Simulation summary

WMoN₂ [P3̄m1], (112̄0) in-plane biaxial strain of +1% | SevenNet-0 (machine-learned potential) | E(ε) − E(0): 3.977 meV atom⁻¹ | avg. in-plane stress (+ = tension): 6.185 GPa